BaCuLuSe3 (space group Pnma) by r2SCAN -> crystal density 6.50 g/cm3, cohesive energy per atom 4.74 eV atom⁻¹
AlNaSe2 (space group I4/mcm) by r2SCAN+rVV10 -> net magnetic moment μ 0.00 Bohr magnetons per atom
KNbO6Te (space group Ima2) by r2SCAN -> crystal density 4.31 g/cm3, decomposition energy (negative if stable) -63 meV atom⁻¹, cohesive energy per atom 4.99 eV atom⁻¹
In18S36Sb5Tl (space group Pm) by HSEsol -> calculated energy band gap 1.14 eV
Mg2SeS (space group R-3m) by DD-RSH-CAM with spin-orbit coupling -> calculated energy band gap 3.28 eV
SnTa3W2 (space group Cmcm) by a learned potential, on a structure that the potential relaxed and DFT didn't -> volume of the MLFF-optimized structure without DFT optimization 18.37 A^3/atom, MLIP formation energy (MLIP-relaxed structure, no DFT relaxation) -0.028 eV atom⁻¹, MLIP energy above competing phases (MLIP-relaxed structure, no DFT relaxation) 92 meV atom⁻¹
Fe3Ni5Si(100) surface (space group P4/mmm) by r2SCAN -> surface energy γ 2.30 J/m²
Al15GeS16Te8(100) surface (space group Cm) by r2SCAN+rVV10 (remark: perhaps lowered by a distortion) -> surface energy γ 0.64 J/m²
MoO4Zn2 (space group P4_122) by r2SCAN -> shear modulus G 69 GPa, modulus of elasticity 184 GPa
EuSe2Th (space group R-3m) by r2SCAN -> net magnetic moment μ 1.73 Bohr magnetons per atom
ScMgHf14C8N8 (space group Pm) by r2SCAN -> formation energy per atom -1.52 eV atom⁻¹
BN3Zr4 (space group Pm-3m) by r2SCAN -> formation energy per atom -1.67 eV atom⁻¹